First-principles data

When InAl2P3 (Cc) is calculated with Boltzmann equation in r2SCAN+rVV10, the relative coherence contribution to the lattice thermal conductivity at 300 K (dispersion-corrected r2SCAN) is 0.48 %, the ratio of maximum to minimum directional lattice thermal conductivity at 300 K from the Boltzmann transport equation with the r2SCAN functional is 1.21, the 300 K lattice thermal conductivity (LTC) in the lowest-κ direction from r2SCAN Boltzmann transport calculations is 21.52 W m⁻¹ K⁻¹, the mean relative phonon linewidth at 300 K (dispersion-corrected r2SCAN) is 0.5 % and the r2SCAN BTE lattice thermal conductivity at 300 K, averaged over x, y and z is 24.27 W m⁻¹ K⁻¹. When Mg2Cd2Te3Se (C2) is calculated with Boltzmann equation in r2SCAN+rVV10, the relative coherence contribution to the lattice thermal conductivity at 300 K (dispersion-corrected r2SCAN) is 1.50 %, the ratio of maximum to minimum directional lattice thermal conductivity at 300 K from the Boltzmann transport equation with the r2SCAN functional is 1.10, the 300 K lattice thermal conductivity (LTC) in the lowest-κ direction from r2SCAN Boltzmann transport calculations is 3.78 W m⁻¹ K⁻¹, the mean relative phonon linewidth at 300 K (dispersion-corrected r2SCAN) is 1.5 % and the r2SCAN BTE lattice thermal conductivity at 300 K, averaged over x, y and z is 4.02 W m⁻¹ K⁻¹.